Compound; Symmetry; Case; Theory; Valence band maximum below the vacuum level [eV]
Bi2Mg5Se2; I-42d; (110) facet; r2SCAN+rVV10; 4.7
VO2F (vanadium dioxyfluoride); P212121; (010) facet; r2SCAN+rVV10; 8.8
LuBa2HO3; P4/nmm; (001) facet; r2SCAN+rVV10; 4.0
K2Cr4O13 (potassium tetrachromate); P21/c; (101) facet, spin-restricted; DFT (r2SCAN); 7.8